- orthorhombic LiMgAlO3 (Imm2): RPA@r2SCAN ΔH_f -3.01 eV per atom
- tetragonal Ni4CuAl3 (P4/mmm): r2SCAN ΔH_f -0.51 eV per atom
- tetragonal CaZnGe (P4/nmm): HSE06 (remark: doubtful: it includes the strain energy of another functional's geometry) ΔH_f -0.52 eV per atom
- tetragonal YAuCuSi2 (I-4m2): PET-OMAD-S (machine-learned potential) ΔH_f -0.67 eV per atom
- Cu3SnTe4 (I-42m): r2SCAN+SOC (remark: doubtful: it includes the strain energy of another functional's geometry) ΔH_f -0.18 eV per atom
- cubic ScIrCoIn (F-43m): rSCAN (remark: doubtful: it includes the strain energy of another functional's geometry) ΔH_f -0.47 eV per atom
- cubic CoNiZnSn (F-43m): LDA (remark: doubtful: it includes the strain energy of another functional's geometry) ΔH_f -0.16 eV per atom
- Sn2TeS3 (R-3m): HSE06 ΔH_f -0.33 eV per atom
- trigonal Hf2SnSSe5 (P3m1): GAM (remark: doubtful: it includes the strain energy of another functional's geometry) ΔH_f -0.65 eV per atom
- cubic Hf3SnC (Pm-3m): PBEsol+SOC (remark: doubtful: it includes the strain energy of another functional's geometry) ΔH_f -0.52 eV per atom
- NaZrAsO5 (C2/c): r2SCAN+rVV10 ΔH_f -2.48 eV per atom
- rhombohedral Al6GaP4As3 (R3m): r2SCAN ΔH_f -0.67 eV per atom
- L12 NbZn3: N12 ΔH_f -0.15 eV per atom
- tetragonal K3AgBr2 (I4/mmm): MS0 ΔH_f -1.22 eV per atom
- orthorhombic BaPdIn2 (Cmcm): PET-MAD-S 1.6 (machine-learned potential) ΔH_f -0.66 eV per atom
- orthorhombic CdZn3S2Se2 (Amm2): LDA ΔH_f -0.72 eV per atom